Calculated properties

crystal & symmetry & case & method & remark & result \\
\hline
amorphous Al$_2$O$_3$ with 7.2×10¹⁴ F atoms/cm² & - & reaction AlH3* → Al vacancy + AlH3(g) at a top Al atom (originally bonded to 2 O and 2 F), 1.11 nm² supercell & HSE06-D3(BJ)//r2SCAN+rVV10 & not checked against measurements; a state may be metastable; one patch of a glass that a learned potential made; the surface is metastable, as it has a lower form & desorption energy of the etch product 2.11 eV \\
beta-trisilicon tetranitride & P6$_3$/m & complex of a substitutional C impurity at the N site and O at an interstitial site, charge state +2, C1 symmetry & PBEsol at r2SCAN's lattice & - & bond length O-C (at the defect) 1.379 Å \\
α-cristobalite SiO$_2$(101) slab with single (Q3) silanols at a coverage of 4.9 nm⁻² & - & surface O atom (bonded to H and Si, and to Mg of the adsorbate; level with the adsorbate-free surface's top heavy atom) beside the adsorbed product of the step O-H* + MgCp2 → O-Mg(C5H5)* + CpH, surface coverage 0.61 nm⁻² & r2SCAN on r2SCAN+rVV10 geometries & the product may have lower forms & Bader charge of O (ground state) -1.46 e; Bader charge of O (with the core hole, counting its charge) -0.97 e \\
Al$_7$InN$_8$ & Cm & substitutional C impurity at the Al site, atomically ordered alloy, substitution at the 4b Wyckoff site, 4 neighbouring N atoms, average site–N distance 1.89 Å & DD-RSH-CAM & - & distance from the C atom to its nearest neighbour, N (charge +1) 1.39 Å; displacement of the C atom from the lattice site (charge +1) 0.60 Å; distance from the C atom to its nearest neighbour, N (charge 0) 1.45 Å; displacement of the C atom from the lattice site (charge 0) 0.66 Å; distance from the C atom to its nearest neighbour, N (charge -1) 1.37 Å; displacement of the C atom from the lattice site (charge -1) 1.18 Å \\
Cl⁻ production by DEA to gas-phase MoCl$_5$(NH$_2$) with MoCl$_4$(NH$_2$) as the neutral fragment & - & - & PBE0-D3(BJ)//ωB97X-D3(BJ) & not checked against measurements & thermochemical threshold energy at 0 K -2.40 eV \\
hydrogenated amorphous silicon carbonitride (SiCN:H) with 39% H (modelled as Si36N22C28H54) & - & reaction Si-H + H2 → Si-H + H2 of one molecule with one Si-H bond, at one 1.49 Å bond picked as typical, with the attacked Si bonded to 1 H, 1 N and 2 C, and the leaving H to 1 Si & transition-state theory on r2SCAN+rVV10 & not checked against measurements; the glass is a bond-switching model; other bonds change too; may be several orders of magnitude too high; no tunnelling or back reaction & log10 of the rate constant in s⁻¹ (once the molecule is beside the bond, 25 °C) -28.6; log10 of the rate per bond in s⁻¹ (in equilibrium with the gas at 1 bar, 25 °C) -35.4 \\
m-Hf$_{0.5}$Zr$_{0.5}$O$_2$ (001) slab in vacuum (P21/c, 6 cation layers) & - & Hf and Zr occupying alternate planes, -3% equibiaxial strain, adsorbate-free & r2SCAN+rVV10 & not checked against measurements & spacing between cation layers 1 and 2 (counted from the face with the higher vacuum level) 2.715 Å; spacing between cation layers 2 and 3 (counted from the face with the higher vacuum level) 2.702 Å; spacing between cation layers 3 and 4 (counted from the face with the higher vacuum level) 2.697 Å; spacing between cation layers 4 and 5 (counted from the face with the higher vacuum level) 2.702 Å; spacing between cation layers 5 and 6 (counted from the face with the higher vacuum level) 2.705 Å \\
O/TiN(111) (1 ML in bulk-continuation N sites, 1/3 of the O present as OH) & - & F atom (bonded to Ti of the surface) of adsorbed atomic F, surface coverage 1.08 nm⁻² & PBEsol ΔSCF on r2SCAN+rVV10 geometries & its lab check passed, but had no case like this; an idealized termination; a bond of the surface opens; the hole is probably overscreened in this small cell & core-level F 1s binding energy (from the Fermi level, calibrated to one measured line) 685.24 eV \\
clean (111) facet of Cu & - & reaction [C5H4N]* + Ru(tmm)(CO)3 → [C5H4N]Ru(tmm)(CO)2* + CO (Ru(tmm)(CO)3 = tricarbonyl(trimethylenemethane)ruthenium) at a full inhibitor layer of pyridine (bound by pyridine → C5H4N* + ½ H2; 4.7 per nm²), surface cell area 1.48 nm² & optB88-vdW//r2SCAN+rVV10 & not checked against measurements; from a constrained structure, not a true saddle & transition-state energy (relative to the separated reactants) 2.38 eV; activation barrier (from the adsorbed state) 3.00 eV \\
gas-phase dissociative electron attachment e⁻ + RuCpH(CO)2 → RuCp(CO)2⁻ + H & - & - & PBE0-D3(BJ)//ωB97X-D3(BJ) & not checked against measurements & thermochemical threshold energy at 0 K 1.29 eV \\
gas-phase reaction Si(NHEt)(OMe)3 → Si(NH2)(OMe)3 + C2H4 & - & - & ωB97M-V//PBE0-D3(BJ) & not checked against measurements & activation enthalpy at 298 K (one step) 296.3 kJ/mol; Gibbs energy of activation at 298 K and 1 bar (one step) 299 kJ/mol; Gibbs energy of activation at 500 K and 1 bar (one step) 300 kJ/mol; Gibbs energy of activation at 700 K and 1 bar (one step) 300 kJ/mol \\
N segregated to the Σ11 (113)[1-10] symmetric tilt GB in face-centred cubic Ir & - & boundary loaded with 1.17 solute atoms per nm² & RPBE & the same calculation in r2SCAN missed its lab check & segregation energy from its most stable site in bulk Ir (negative if bound) (most stable site) -0.43 eV \\
one Pt adatom on freestanding monolayer h-BN with a single V_B, in-plane lattice expanded by 6% biaxially & - & - & HSE06+rVV10 on r2SCAN+rVV10 geometries & the same calculation in r2SCAN+rVV10 missed its lab check & binding energy (at its deepest site, against the free atom, positive if bound) 7.46 eV; energy relative to the free atom (at the transition state for passing through) -7.08 eV; energy relative to an adatom on the pristine sheet (at its deepest site) -5.46 eV; energy relative to an adatom on the pristine sheet (at the transition state for passing through) -5.08 eV \\
otherwise H-saturated Ge(110) & - & reaction B2H6(g) → BH3* + BH3(g) (dissociative adsorption) at two bonded surface atoms (bare Ge and bare Ge), 1.36 nm² supercell & rev-vdW-DF2//r2SCAN+rVV10 & not checked against measurements & adsorption energy before reaction (negative if bound) -0.25 eV; reaction energy (from the separated reactants to the separated products) 1.07 eV; reaction energy (from the separated reactants to the separated products, at the best site found) 1.17 eV \\
adsorbed PH$_3$ on the Si-terminated (011) facet of IrSi (axes chosen so that b < a < c) & - & - & optB88-vdW//rev-vdW-DF2 & the same calculation in rev-vdW-DF2 missed its lab check on binding energies & harmonic free energy of adsorption at 10 Pa (200 °C) 0.07 eV; harmonic free energy of adsorption at 10 Pa (300 °C) 0.31 eV; harmonic free energy of adsorption at 10 Pa (400 °C) 0.55 eV \\
adsorbed NH$_2$ layer on the Si-terminated (021) surface of C49-phase TiSi$_2$ (lattice constants a < c < b) & - & supercell area of 1.36 nm² & r2SCAN+rVV10//rev-vdW-DF2 & not checked against measurements & mean formation energy per adsorbate (0.7 per nm², against NH3(g) and H2(g)) -1.52 eV; mean formation energy per adsorbate (3.7 per nm², against NH3(g) and H2(g)) -1.13 eV; mean formation energy per adsorbate (5.2 per nm², against NH3(g) and H2(g)) -0.95 eV; mean formation energy per adsorbate (7.4 per nm², against NH3(g) and H2(g)) -0.79 eV \\
gaseous TeEtCl & - & name: chloro(ethyl)tellurium & binary-encounter-Bethe (BEB) theory on Hartree-Fock orbitals with an ωB97M-V threshold & not checked against measurements & peak total electron-impact ionization cross section 13.7 Å²; electron energy at the peak of the ionization cross section 64 eV \\
Al–CH$_3$CH(CH$_2$)CH$_3$ bond cleavage, Al(CH$_3$CH(CH$_2$)CH$_3$)* → Al* + CH$_3$CH(CH$_2$)CH$_3$*, on Al/Sc-terminated Al$_3$Sc (111) & - & - & harmonic transition-state theory on rev-vdW-DF2 & this method missed its lab check on barriers & log10 of the forward rate constant in s⁻¹ (200 °C) 0.8; log10 of the forward rate constant in s⁻¹ (300 °C) 3.0; log10 of the forward rate constant in s⁻¹ (400 °C) 4.5; log10 of the backward rate constant in s⁻¹ (300 °C, per site at unit coverages) 5.6 \\
N-site-doped GaN (P63mc, [Si]/([Si]+[N]) = 2.78%, N_Si = 1.2×10²¹ cm⁻³) & - & without spin-orbit coupling, periodic arrangement of neutral dopant atoms, undoped bulk r2SCAN cell dimensions & DFT-r2SCAN & not checked against measurements & band velocity relative to the undoped band's (corrected for the array's band folding, valence band, at the level that one hole per dopant would reach) 0.96; spectral weight kept by the unfolded band (valence band, at the level that one hole per dopant would reach) 68 %; share of the band on Si (valence band, at the level that one hole per dopant would reach) 0.3 %; share of the band on the replaced atom before doping (valence band, at the level that one hole per dopant would reach) 2.1 % \\
atomic H adsorbed on Rh(211) & - & - & rev-vdW-DF2 & - & shortest bond from adsorbate H to surface Rh 1.76 Å \\
isolated system of one neutral vanadium atom and one neutral zirconium atom & - & lowest electronic state found, unrestricted calculation & scalar-relativistic r2SCAN & - & net number of unpaired spins (1.2 Å apart) 1; net number of unpaired spins (1.3 Å apart) 1; net number of unpaired spins (1.4 Å apart) 1; net number of unpaired spins (1.8 Å apart) 3 \\
atomic Cl adsorbed on hydroxylated β-Ga2O3(010), with 5.8 terminal OH and 5.8 bridging OH per nm² & - & coverage of 0.73 nm⁻² & ωB97M-V//r2SCAN+rVV10 & not checked against measurements & adsorption energy (negative if bound) -0.51 eV; adsorption energy (against half a free Cl2 molecule) 0.74 eV \\
polar orthorhombic (Pca21) HfO2 with Mo on 12.5% of the cation sites and compensating vacancies on 6.25% of the cation sites & - & stress-free, one quasi-random Hf26Mo4O64 cell, single domain, axis 1 the long one and 3 along the polarization as counted from fluorite & r2SCAN+rVV10 & functionals disagree widely & clamped-ion piezoelectric constant e33 0.55 C/m²; internal-strain part of the piezoelectric constant e33 -2.41 C/m² \\
clean (110) facet of W & - & MoCl5 adsorbed on a full inhibitor layer of pyridine (bound by pyridine → C5H4N* + ½ H2; 4.7 per nm²), surface cell area 1.48 nm², p = 10 Pa & transition-state theory on r2SCAN+rVV10 & not checked against measurements; each molecule is taken to wait as the bound ion; the adsorbed precursor is ionized, so this holds only at about one per cell; with estimated vibrations & log10 of the equilibrium fractional coverage by the intact molecule, ignoring reactions (400 °C) 0.0 \\